Relaxed structures from a DFT study of the reaction B2H6(g) → BH3* + BH3* (dissociative adsorption; the two halves go to neighbouring atoms of two dimers in one row) at whichever two nearby dimer atoms give the lowest path (bare Ge and bare Ge) on clean Ge(001)-2×1

They can include metastable forms and reference structures, such as a clean host or a free molecule. Learned potentials proposed many of the starting structures, and made any amorphous part.

A slab (B2Ge112H38), relaxed in r2SCAN+rVV10 with the first 64 atoms held:
152
Lattice="16.001 0 0 0 16.001 0 0 0 27.5" pbc="T T F"
H 2 0.829 6
H 6 0.829 6
H 10.001 0.829 6
H 14.001 0.829 6
H 2 3.171 6
H 6 3.171 6
H 10.001 3.171 6
H 14.001 3.171 6
H 2 4.829 6
H 6 4.829 6
H 10.001 4.829 6
H 14.001 4.829 6
H 2 7.171 6
H 6 7.171 6
H 10.001 7.171 6
H 14.001 7.171 6
H 2 8.83 6
H 6 8.83 6
H 10.001 8.83 6
H 14.001 8.83 6
H 2 11.172 6
H 6 11.172 6
H 10.001 11.172 6
H 14.001 11.172 6
H 2 12.83 6
H 6 12.83 6
H 10.001 12.83 6
H 14.001 12.83 6
H 2 15.172 6
H 6 15.172 6
H 10.001 15.172 6
H 14.001 15.172 6
Ge 2 2 7
Ge 6 2 7
Ge 10.001 2 7
Ge 14.001 2 7
Ge 2 6 7
Ge 6 6 7
Ge 10.001 6 7
Ge 14.001 6 7
Ge 2 10.001 7
Ge 6 10.001 7
Ge 10.001 10.001 7
Ge 14.001 10.001 7
Ge 2 14.001 7
Ge 6 14.001 7
Ge 10.001 14.001 7
Ge 14.001 14.001 7
Ge 0 2 8.414
Ge 4 2 8.414
Ge 8.001 2 8.414
Ge 12.001 2 8.414
Ge 0 6 8.414
Ge 4 6 8.414
Ge 8.001 6 8.414
Ge 12.001 6 8.414
Ge 0 10.001 8.414
Ge 4 10.001 8.414
Ge 8.001 10.001 8.414
Ge 12.001 10.001 8.414
Ge 0 14.001 8.414
Ge 4 14.001 8.414
Ge 8.001 14.001 8.414
Ge 12.001 14.001 8.414
Ge 4.064 0 9.825
Ge 7.991 0 9.828
Ge 12.061 0 9.826
Ge 15.988 0 9.83
Ge 4.015 4.002 9.828
Ge 7.94 3.995 9.816
Ge 12.019 3.994 9.813
Ge 15.942 4.001 9.825
Ge 4.066 8 9.83
Ge 7.99 8 9.827
Ge 12.04 8 9.831
Ge 15.981 8 9.825
Ge 4.015 12 9.828
Ge 7.94 12.007 9.816
Ge 12.019 12.006 9.813
Ge 15.941 12.001 9.824
Ge 9.979 3.987 11.121
Ge 2.026 8.002 11.141
Ge 1.968 12.001 11.15
Ge 9.979 12.011 11.12
Ge 2.035 0.002 11.151
Ge 10.034 -0.001 11.158
Ge 1.969 4.005 11.153
Ge 10.018 8 11.177
Ge 6.031 0 11.331
Ge 14.027 0 11.334
Ge 5.979 3.998 11.325
Ge 13.969 3.994 11.323
Ge 6.037 8 11.339
Ge 14.015 8 11.325
Ge 5.979 12.004 11.325
Ge 13.968 12.007 11.322
Ge 2.001 2.005 12.544
Ge 9.996 2.007 12.535
Ge 1.997 6.013 12.54
Ge 9.964 5.959 12.513
Ge 1.995 9.994 12.535
Ge 9.961 10.041 12.515
Ge 2.001 13.999 12.542
Ge 9.996 13.991 12.531
Ge 6.002 2.001 12.79
Ge 13.998 2.001 12.794
Ge 6.028 5.988 12.794
Ge 13.997 5.994 12.78
Ge 6.028 10.014 12.791
Ge 13.997 10.006 12.778
Ge 6.002 14 12.792
Ge 13.998 13.999 12.796
Ge 3.919 1.868 14.136
Ge 11.907 1.868 14.133
Ge 0.084 2.123 14.134
Ge 8.084 2.135 14.134
Ge 8.117 5.827 14.132
Ge 0.074 5.859 14.134
Ge 11.888 6.03 14.079
Ge 3.932 6.085 14.104
Ge 3.931 9.916 14.095
Ge 11.888 9.974 14.079
Ge 0.075 10.135 14.129
Ge 8.114 10.173 14.133
Ge 0.086 13.867 14.134
Ge 8.088 13.867 14.132
Ge 3.917 14.131 14.136
Ge 11.906 14.137 14.131
Ge 8.991 0.001 14.902
Ge 3.01 3.987 14.932
Ge 0.914 7.997 14.931
Ge 3.011 12.01 14.932
Ge 0.988 15.996 14.916
Ge 10.968 3.955 14.97
Ge 8.841 8.001 15.016
Ge 10.97 12.049 14.972
Ge 11.318 8.002 15.411
Ge 3.355 8.005 15.576
Ge 3.377 -0.001 15.746
Ge 11.377 0.001 15.74
Ge 0.615 3.993 15.756
Ge 8.575 3.983 15.79
Ge 0.615 11.998 15.756
Ge 8.575 12.019 15.792
H 8.702 7.999 16.717
B 10.027 8.001 17.083
H 5.347 8.087 17.169
B 4.176 8.087 17.491
H 10.089 6.952 17.653
H 10.088 9.05 17.653
H 3.765 9.139 17.919
H 3.789 7.086 18.04

A slab (B2Ge112H38), relaxed in r2SCAN+rVV10 with the first 64 atoms held:
152
Lattice="16.001 0 0 0 16.001 0 0 0 27.5" pbc="T T F"
H 2 0.829 6
H 6 0.829 6
H 10.001 0.829 6
H 14.001 0.829 6
H 2 3.171 6
H 6 3.171 6
H 10.001 3.171 6
H 14.001 3.171 6
H 2 4.829 6
H 6 4.829 6
H 10.001 4.829 6
H 14.001 4.829 6
H 2 7.171 6
H 6 7.171 6
H 10.001 7.171 6
H 14.001 7.171 6
H 2 8.83 6
H 6 8.83 6
H 10.001 8.83 6
H 14.001 8.83 6
H 2 11.172 6
H 6 11.172 6
H 10.001 11.172 6
H 14.001 11.172 6
H 2 12.83 6
H 6 12.83 6
H 10.001 12.83 6
H 14.001 12.83 6
H 2 15.172 6
H 6 15.172 6
H 10.001 15.172 6
H 14.001 15.172 6
Ge 2 2 7
Ge 6 2 7
Ge 10.001 2 7
Ge 14.001 2 7
Ge 2 6 7
Ge 6 6 7
Ge 10.001 6 7
Ge 14.001 6 7
Ge 2 10.001 7
Ge 6 10.001 7
Ge 10.001 10.001 7
Ge 14.001 10.001 7
Ge 2 14.001 7
Ge 6 14.001 7
Ge 10.001 14.001 7
Ge 14.001 14.001 7
Ge 0 2 8.414
Ge 4 2 8.414
Ge 8.001 2 8.414
Ge 12.001 2 8.414
Ge 0 6 8.414
Ge 4 6 8.414
Ge 8.001 6 8.414
Ge 12.001 6 8.414
Ge 0 10.001 8.414
Ge 4 10.001 8.414
Ge 8.001 10.001 8.414
Ge 12.001 10.001 8.414
Ge 0 14.001 8.414
Ge 4 14.001 8.414
Ge 8.001 14.001 8.414
Ge 12.001 14.001 8.414
Ge 4.065 0 9.825
Ge 7.991 0 9.828
Ge 12.062 0 9.826
Ge 15.989 0 9.83
Ge 4.015 4.002 9.828
Ge 7.939 3.995 9.815
Ge 12.018 3.994 9.812
Ge 15.94 4 9.824
Ge 4.067 8 9.829
Ge 7.99 8.001 9.827
Ge 12.041 8 9.831
Ge 15.98 8.001 9.825
Ge 4.015 11.999 9.828
Ge 7.939 12.006 9.815
Ge 12.018 12.007 9.812
Ge 15.939 12.001 9.824
Ge 9.977 3.988 11.119
Ge 2.027 8.002 11.139
Ge 1.967 11.999 11.149
Ge 9.978 12.012 11.118
Ge 2.036 0.001 11.15
Ge 10.036 0.001 11.158
Ge 1.967 4.003 11.15
Ge 10.018 8.001 11.176
Ge 6.031 0 11.331
Ge 14.027 0 11.333
Ge 5.979 3.999 11.325
Ge 13.967 3.994 11.322
Ge 6.038 8 11.339
Ge 14.014 8 11.324
Ge 5.978 12.003 11.325
Ge 13.967 12.007 11.322
Ge 2 2.004 12.543
Ge 9.994 2.01 12.536
Ge 1.998 6.011 12.536
Ge 9.961 5.96 12.512
Ge 1.999 9.993 12.537
Ge 9.961 10.042 12.514
Ge 2 13.999 12.541
Ge 9.995 13.992 12.531
Ge 6.001 2.001 12.789
Ge 13.997 2.001 12.793
Ge 6.027 5.989 12.794
Ge 13.994 5.994 12.778
Ge 6.027 10.013 12.792
Ge 13.994 10.006 12.777
Ge 6.001 14 12.791
Ge 13.997 13.999 12.795
Ge 3.918 1.868 14.135
Ge 11.908 1.864 14.132
Ge 0.082 2.127 14.133
Ge 8.082 2.134 14.134
Ge 8.116 5.827 14.132
Ge 0.072 5.858 14.127
Ge 11.885 6.03 14.079
Ge 3.932 6.086 14.102
Ge 3.933 9.914 14.102
Ge 11.886 9.971 14.08
Ge 0.072 10.139 14.126
Ge 8.114 10.172 14.132
Ge 0.084 13.87 14.133
Ge 8.084 13.865 14.131
Ge 3.917 14.133 14.134
Ge 11.906 14.136 14.13
Ge 8.987 -0.001 14.902
Ge 3.01 3.988 14.931
Ge 0.906 7.999 14.925
Ge 3.011 12.012 14.931
Ge 0.986 15.999 14.916
Ge 10.969 3.952 14.971
Ge 8.845 8 15.017
Ge 10.968 12.048 14.97
Ge 11.325 8.001 15.421
Ge 3.345 8.001 15.579
Ge 3.376 0 15.747
Ge 11.372 -0.001 15.74
Ge 0.613 3.997 15.754
Ge 8.575 3.982 15.793
Ge 0.614 12 15.755
Ge 8.574 12.018 15.792
H 8.698 8 16.718
B 10.022 8.002 17.085
H 5.248 7.982 17.323
B 4.055 8.013 17.54
H 10.085 6.953 17.656
H 10.084 9.051 17.654
H 3.589 7.005 18.015
H 3.635 9.059 17.975

A slab (B2Ge112H38), relaxed in r2SCAN+rVV10 with the first 64 atoms held:
152
Lattice="16.001 0 0 0 16.001 0 0 0 27.5" pbc="T T F"
H 2 0.829 6
H 6 0.829 6
H 10.001 0.829 6
H 14.001 0.829 6
H 2 3.171 6
H 6 3.171 6
H 10.001 3.171 6
H 14.001 3.171 6
H 2 4.829 6
H 6 4.829 6
H 10.001 4.829 6
H 14.001 4.829 6
H 2 7.171 6
H 6 7.171 6
H 10.001 7.171 6
H 14.001 7.171 6
H 2 8.83 6
H 6 8.83 6
H 10.001 8.83 6
H 14.001 8.83 6
H 2 11.172 6
H 6 11.172 6
H 10.001 11.172 6
H 14.001 11.172 6
H 2 12.83 6
H 6 12.83 6
H 10.001 12.83 6
H 14.001 12.83 6
H 2 15.172 6
H 6 15.172 6
H 10.001 15.172 6
H 14.001 15.172 6
Ge 2 2 7
Ge 6 2 7
Ge 10.001 2 7
Ge 14.001 2 7
Ge 2 6 7
Ge 6 6 7
Ge 10.001 6 7
Ge 14.001 6 7
Ge 2 10.001 7
Ge 6 10.001 7
Ge 10.001 10.001 7
Ge 14.001 10.001 7
Ge 2 14.001 7
Ge 6 14.001 7
Ge 10.001 14.001 7
Ge 14.001 14.001 7
Ge 0 2 8.414
Ge 4 2 8.414
Ge 8.001 2 8.414
Ge 12.001 2 8.414
Ge 0 6 8.414
Ge 4 6 8.414
Ge 8.001 6 8.414
Ge 12.001 6 8.414
Ge 0 10.001 8.414
Ge 4 10.001 8.414
Ge 8.001 10.001 8.414
Ge 12.001 10.001 8.414
Ge 0 14.001 8.414
Ge 4 14.001 8.414
Ge 8.001 14.001 8.414
Ge 12.001 14.001 8.414
Ge 4.059 0 9.825
Ge 7.985 0 9.83
Ge 12.061 0 9.825
Ge 15.988 0 9.831
Ge 4.026 3.994 9.813
Ge 7.949 4.003 9.83
Ge 12.017 3.999 9.824
Ge 15.947 3.995 9.814
Ge 4.042 8 9.831
Ge 7.966 8.001 9.822
Ge 12.05 8 9.825
Ge 15.993 8.001 9.828
Ge 4.027 12.006 9.812
Ge 7.949 11.998 9.83
Ge 12.017 12.002 9.824
Ge 15.947 12.006 9.814
Ge 1.984 3.989 11.117
Ge 10.012 8.001 11.137
Ge 1.984 12.012 11.117
Ge 2.033 0.001 11.158
Ge 10.033 0.001 11.152
Ge 9.985 4.006 11.161
Ge 2.019 8.001 11.178
Ge 9.985 11.994 11.16
Ge 6.022 0 11.334
Ge 14.024 0 11.335
Ge 5.973 4.004 11.327
Ge 13.98 3.989 11.316
Ge 6.006 8.001 11.335
Ge 14.024 8.001 11.323
Ge 5.972 11.997 11.328
Ge 13.98 12.013 11.316
Ge 1.992 2.01 12.534
Ge 9.988 1.999 12.547
Ge 1.967 5.959 12.513
Ge 9.916 6.018 12.539
Ge 1.967 10.044 12.515
Ge 9.916 9.983 12.539
Ge 1.992 13.991 12.53
Ge 9.988 14.002 12.544
Ge 5.989 2.004 12.789
Ge 13.996 2.003 12.796
Ge 6.015 5.994 12.796
Ge 14.046 5.99 12.77
Ge 6.015 10.007 12.795
Ge 14.046 10.013 12.77
Ge 5.99 13.997 12.791
Ge 13.996 13.999 12.798
Ge 3.903 1.867 14.131
Ge 11.909 1.856 14.142
Ge 0.08 2.134 14.133
Ge 8.068 2.133 14.138
Ge 0.119 5.824 14.131
Ge 3.894 6.032 14.079
Ge 11.945 5.981 14.089
Ge 3.895 9.969 14.08
Ge 11.945 10.021 14.09
Ge 0.118 10.176 14.131
Ge 0.083 13.865 14.132
Ge 8.07 13.865 14.137
Ge 3.901 14.134 14.13
Ge 11.907 14.146 14.14
Ge 8.079 5.97 14.168
Ge 8.079 10.029 14.168
Ge 0.986 0 14.902
Ge 8.963 -0.001 14.918
Ge 10.893 3.936 14.924
Ge 10.892 8.001 14.943
Ge 10.892 12.065 14.925
Ge 2.972 3.959 14.972
Ge 0.844 8 15.006
Ge 2.972 12.041 14.973
Ge 3.319 8 15.417
Ge 8.447 8 15.562
Ge 3.37 -0.001 15.738
Ge 8.53 4.035 15.739
Ge 8.53 11.964 15.741
Ge 11.356 0 15.756
Ge 0.575 3.98 15.793
Ge 0.574 12.021 15.794
H 0.696 7.999 16.706
B 2.024 8.001 17.081
H 6.643 8.004 17.33
B 7.84 8.009 17.556
H 2.078 6.952 17.652
H 2.077 9.05 17.651
H 8.274 6.986 18.023
H 8.266 9.043 18.006
